| Formula | Symmetry | System | Method | Remark | Result | experiment |
|---|---|---|---|---|---|---|
| 14H-carborundum | - | +1.5% biaxial (10-10) strain at constant perpendicular cell length | GFN1-xTB (tight binding) | - | effective mass of electrons 0.65 m₀ | unstrained SiC (phase not stated): electron mass 0.6 m_e |
| LaLuAl2O6 | Imm2 | - | MACE-MPA-0 (machine-learned potential) | - | volume per atom 10.7 Å³ per atom | - |
| PbSnO2 | I-4m2 | - | r2SCAN+D3(BJ) | doubtful: it includes the strain energy of another functional's geometry | E_form -1.43 eV/atom | - |
| strontium zinc antimonide SrZn2Sb2 | P-3m1, no. 164 | fixed CaZn2Sb2 cell | r²SCAN | - | mean distance to the closest neighbouring atom 2.783 Å; average distance from the Sr site to its 6 nearest neighbors 3.256 Å | - |
| S2Te2VW | - | ultrathin sheet, +1.5% in-plane biaxial strain | GGA-PBE | - | magnetic moment per atom 0.00 μB/atom | - |
| PbCl2 (plumbous chloride) | - | ultrathin sheet | GGA-PBE | - | hole eff. mass (directional harmonic avg.) 1.859 m₀ | - |
| CdGeSeTe | P-6m2, no. 187 | fixed GeZnSeTe cell | rev-vdW-DF2 | - | calculated band gap 0.00 eV | - |
| C3Nb3SiTi | P3m1, no. 156 | - | MACE-MPA-0 (machine-learned potential) | - | E_form -0.65 eV/atom | - |
| niobium titanium tungsten nitride NbTi2W3N6 | P3m1, no. 156 | pressurized to 7.5 GPa | GGA-PBEsol | - | DOS within ~0.4 eV of E_F 0.389 states/eV per atom | - |
| Hf3TiS8 | - | sheet, -2% biaxial strain in its plane | GGA-PBEsol | without LO-TO splitting | top zone-centre optical mode 360 cm⁻¹ | - |
| lutetium lanthanum gallium oxide Lu3La3Ga2O10 | Fmm2, no. 42 | - | r²SCAN | - | E_form -3.00 eV/atom | - |
| AsGePd2Sr | I4mm, no. 107 | - | r²SCAN | - | DOS within ~0.2 eV of E_F 0.453 states/eV per atom | - |
| strontium zirconium titanium oxide Sr2ZrTiO6 | Fm-3m, no. 225 | - | rigid-ion Morse (force field) | - | volume per atom 13.1 Å³ per atom | - |
| ZrPdSe4 | P2/m | -1.2% uniaxial strain along [001] | rev-vdW-DF2 | - | DOS within ~0.2 eV of E_F 0.318 states/eV per atom; strain energy E_s 0.636 meV/atom; uniaxial tensile stress (negative in compression) -0.614 GPa | - |
| cadmium beryllium telluride CdBe2Te3 | C222, no. 21 | - | AM05 | doubtful: it includes the strain energy of another functional's geometry | E_form -0.13 eV/atom | - |
| zirconium tantalum niobium nitride ZrTaNb2N4 | R-3m, no. 166 | pressurized to 4 GPa | PBE+rVV10L | - | DOS within ~0.2 eV of E_F 0.386 states/eV per atom | - |
| GeNi2SiYb | I4mm, no. 107 | shear strain of +2.25% between the [100] and [001] directions | GGA-PBE | doubtful | DOS within ~0.2 eV of E_F 0.615 states/eV per atom | - |
| cubic double perovskite Ba2BiO6Ta | - | +0.75% axial strain in the [001] direction | PET-MAD-S 1.6+D3(BJ) (machine-learned potential) | - | strain energy E_s 0.694 meV/atom; uniaxial tensile stress (negative in compression) 1.861 GPa | - |
| Ba2HfNbO6 | P4/mmm | - | r²SCAN | - | volume per atom 14.2 Å³ per atom | - |
| Cu3Au-type Ir3Ta | - | - | GGA-PBEsol | - | frequency of the lowest Γ-point optical mode (negative values denote imaginary frequencies) 130.0 cm⁻¹ | - |
| Co3Pt2Ni3 intermetallic | P-4m2, no. 115 | -1% (001) biaxial strain | GGA-PBEsol | - | volume per atom 11.6 Å³ per atom | - |
| palladium nickel germanide Pd3NiGe4 | Pm, no. 6 | pressurized to 7.5 GPa | GGA-PBE | - | volume per atom 15.3 Å³ per atom | - |
| NbTi3O8 | C222 | -1% biaxial strain in the (001) plane | MACE-MPA-0 (machine-learned potential) | - | volume per atom 12.2 Å³ per atom | - |
| titanium chromium aluminum carbide TiCr3Al2C2 | P3m1, no. 156 | - | LDA | - | DOS within ~0.2 eV of E_F 0.592 states/eV per atom | - |